Simulation summary

| formula | symmetry | system | functional | calculated band gap [eV] | observed |
|---|---|---|---|---|---|
| (0 1 0) AlAs2Ga2Sb surface | Imm2 | thickness t = 10.3 Å | DFT (PBEsol) | 0.46 | - |
| GeSi5 | I-4m2 | - | r2SCAN meta-GGA | 0.73 | - |
| O5Ta2 | Cmmm | - | HSE06@PBE | 3.93 | O5Ta2 (phase not stated): band gap = 4.2 eV (300 K) |
| Sn4S6TeSe | R3m | - | SCAN | 0.39 | - |